With r2SCAN+U, we obtain for HoCrO3 in Pnma an elastic constant C11 of 362 GPa, an elastic constant C12 of 139 GPa, an elastic constant C13 of 172 GPa, an elastic constant C22 of 355 GPa, an elastic constant C23 of 125 GPa and an elastic constant C33 of 328 GPa.
Calculations on TlFe2SnCl8 in P1 with DFT-HSE06 yield a calculated smallest direct band-gap energy Eg,dir of 2.67 eV and a calculated Eg (with SOC) of 1.94 eV.